DFT results

LaCd, (110) film, about 11 Å thick, with Mg for the outermost Cd by PBEsol → density of states within about 0.2 eV of the Fermi level 1.118 states/eV per atom
Pt2Sn3 (P63/mmc), (0001) surface, 6.5 Å film by PBE (remark: doubtful) → density of states within about 0.2 eV of the Fermi level 0.448 states/eV per atom
orthorhombic SnGe (#51) by PBE+D3(BJ) (remark: doubtful) → density of states within about 0.2 eV of the Fermi level 0.098 states/eV per atom
VSe (P63/mmc), (10-10) surface, 12.7 Å film by PBE → density of states within about 0.2 eV of the Fermi level 0.998 states/eV per atom, spin polarisation near the Fermi level 54.57 %, largest spin moment on one atom 1.837 μB